{"compound": "otherwise H-terminated Si(001)-(2×1)", "system": "reaction CH3* + H* → CH4(g) (recombinative desorption) at the two atoms of one dimer (Ge-CH3 and Ge-H), 2.36 nm² surface cell", "method": "r²SCAN+rVV10", "C-H distance at the transition state (a bond that the reaction forms) [Å]": 1.48, "Ge-C distance at the transition state (a bond that the reaction breaks) [Å]": 2.21, "Ge-H distance at the transition state (a bond that the reaction breaks) [Å]": 1.95, "lower bound on the transition state's imaginary frequency [cm-1]": 1319}
{"compound": "bare platinum(111)", "system": "reaction HfCp2Me2 → C12H15Hf* + H* (by C-H scission; HfCp2Me2 = bis(cyclopentadienyl)dimethylhafnium), 1.07 nm² supercell", "method": "r²SCAN+rVV10", "remark": "its electronic state is in doubt", "C-H distance at the transition state (a bond that the reaction breaks) [Å]": 1.45, "lower bound on the transition state's imaginary frequency [cm-1]": 882, "zero-point correction to the transition-state energy (relative to the separated reactants) [eV]": -0.08}
{"compound": "otherwise unpassivated GaN(10-10) surface", "system": "reaction Ga(CH3)2* + H* → GaCH3* + CH4(g) (elimination from an adsorbed fragment; the group's CH3 leaves with the other site's H) at two bonded surface atoms (Ga-H and N-Ga(CH3)2), 1.32 nm² surface cell", "method": "r²SCAN+rVV10", "C-H distance at the transition state (a bond that the reaction forms) [Å]": 1.53, "Ga-C distance at the transition state (a bond that the reaction breaks) [Å]": 2.19, "Ga-H distance at the transition state (a bond that the reaction breaks) [Å]": 2.11, "lower bound on the transition state's imaginary frequency [cm-1]": 1303}
{"compound": "TiN (100), bare", "system": "reaction InCp → C5H4In* + H* (by C-H scission, on the surface's metal atoms; InCp = (cyclopentadienyl)indium), 1.16 nm² supercell", "method": "r²SCAN+rVV10", "remark": "its electronic state is in doubt", "C-H distance at the transition state (a bond that the reaction breaks) [Å]": 1.66, "lower bound on the transition state's imaginary frequency [cm-1]": 827}
{"compound": "bare ruthenium(0001)", "system": "reaction Ru(cymene)(chd) → C16H21Ru* + H* (by C-H scission; Ru(cymene)(chd) = (1,3-cyclohexadiene)(p-cymene)ruthenium), 1.01 nm² supercell", "method": "r²SCAN+rVV10", "remark": "crowded by its periodic images", "C-H distance at the transition state (a bond that the reaction breaks) [Å]": 1.29, "lower bound on the transition state's imaginary frequency [cm-1]": 56}
{"compound": "bare copper(100)", "system": "reaction SiMe3(NMe2) → C5H14NSi* + H* (by C-H scission; SiMe3(NMe2) = (dimethylamino)trimethylsilane), 1.01 nm² supercell", "method": "r²SCAN+rVV10", "C-H distance at the transition state (a bond that the reaction breaks) [Å]": 1.65, "lower bound on the transition state's imaginary frequency [cm-1]": 991, "zero-point correction to the transition-state energy (relative to the separated reactants) [eV]": -0.17}
{"compound": "otherwise H-terminated 4H-SiC(0001) with bilayer steps", "system": "reaction CH3* + H* → CH4(g) (recombinative desorption) at an atom of a step's edge and the lower terrace's nearest (C-CH3 and Si-H), 2.62 nm² surface cell", "method": "r²SCAN+rVV10", "C-H distance at the transition state (a bond that the reaction forms) [Å]": 1.65, "C-C distance at the transition state (a bond that the reaction breaks) [Å]": 3.85, "Si-H distance at the transition state (a bond that the reaction breaks) [Å]": 1.61, "lower bound on the transition state's imaginary frequency [cm-1]": 806}
{"compound": "bare tungsten(110)", "system": "reaction hexyne → C6H9* + H* (by C-H scission; hexyne = 3-hexyne), 1.13 nm² supercell", "method": "r²SCAN+rVV10", "C-H distance at the transition state (a bond that the reaction breaks) [Å]": 1.64, "lower bound on the transition state's imaginary frequency [cm-1]": 974, "zero-point correction to the transition-state energy (relative to the separated reactants) [eV]": -0.18}
{"compound": "F-terminated Si(100)-(2×1) (one F per dimer atom)", "system": "etch step (*Si)2(*SiF)CF + HF(g) → (*Si)(*SiF)CHF + *SiF (HF breaking the C-Si back bond; C in place of the reacting Si atom), 1.18 nm² surface cell", "method": "r²SCAN+rVV10", "C-H distance at the transition state (a bond that the reaction forms) [Å]": 1.45, "Si-F distance at the transition state (a bond that the reaction forms) [Å]": 2.03, "H-F distance at the transition state (a bond that the reaction breaks) [Å]": 1.12, "C-Si distance at the transition state (a bond that the reaction breaks) [Å]": 2.53, "lower bound on the transition state's imaginary frequency [cm-1]": 1037}
{"compound": "bare molybdenum(110)", "system": "reaction iPrOH → C3H7O* + H* (by C-H scission; iPrOH = isopropanol), 1.12 nm² supercell", "method": "r²SCAN+rVV10", "C-H distance at the transition state (a bond that the reaction breaks) [Å]": 1.53, "lower bound on the transition state's imaginary frequency [cm-1]": 1056}
{"compound": "bare cobalt(0001)", "system": "reaction Hacac → C5H7O2* + H* (by C-H scission; Hacac = acetylacetone (enol)), 0.84 nm² supercell", "method": "r²SCAN+rVV10", "C-H distance at the transition state (a bond that the reaction breaks) [Å]": 1.49, "lower bound on the transition state's imaginary frequency [cm-1]": 882, "zero-point correction to the transition-state energy (relative to the separated reactants) [eV]": -0.17}
{"compound": "In₀.₅Ga₀.₅P(001)-2×2:H", "system": "reaction Ga(CH3)3(g) + H* → Ga(CH3)2* + CH4(g) (exchange with a surface group; the molecule's C atom bonds to the surface group's H atom, and the rest of the molecule stays on the surface) at a surface P atom, a single H on every dimer, surface cell of 1.28 nm²", "method": "r²SCAN+rVV10", "remark": "one random arrangement of the alloy", "C-H distance at the transition state (a bond that the reaction forms) [Å]": 1.49, "Ga-C distance at the transition state (a bond that the reaction breaks) [Å]": 2.16, "P-H distance at the transition state (a bond that the reaction breaks) [Å]": 1.66, "lower bound on the transition state's imaginary frequency [cm-1]": 986}